CHGNet 0.3.0+D3(BJ) (machine-learned potential) run on HfO2 (P42/nmc), -1% biaxial strain in the (110) plane finished: energy relative to the unstrained cell = 1.778 meV/atom, mean in-plane stress, positive in tension = -2.878 GPa
rigid-ion Morse (force field) run on BaO9Sr2Ti3 (#164), +2.25% biaxial strain in the (0001) plane, other dimensions held finished: energy relative to the unstrained cell = 15.28 meV/atom, mean in-plane stress, positive in tension = 8.361 GPa
DFT-LDA run on GeLi2O6W (#148), +2.4% biaxial strain in the (10-10) plane finished: energy relative to the unstrained cell = 12.41 meV/atom, mean in-plane stress, positive in tension = 8.578 GPa
PET-MAD-S 1.6 (machine-learned potential) run on YScO3 (yttrium scandate) (#194), -1.2% biaxial strain in the (10-10) plane finished: energy relative to the unstrained cell = 3.141 meV/atom, mean in-plane stress, positive in tension = -3.099 GPa